Calculated properties

PBEsol on HSE06 geometries gives the Si(Al)-N(O) associate in corundum (aluminum(III) oxide) (charge +1, spin 1/2, about C1 symmetry, nucleus: Al with 5 O at 1.86 to 1.97 Å and 1 N at 1.93 Å, 1.93 Å from the atom with the most spin) a ²⁷Al C_Q of -3.19 MHz and a Voronoi spin population of the atom of 0.001 electrons.

PBEsol on HSE06 geometries predicts that C on N's site next to Ca on Al's site in wurtzite AlN in P63mc (charge +1, spin 1/2, about Cs symmetry, nucleus: Al with 4 N at 1.85 to 1.91 Å, 1.91 Å from the atom with the most spin, mean of 2 alike) (remark: this charge is never the stable one; the sign means little, as η is near 1) has a ²⁷Al C_Q of 4.89 MHz.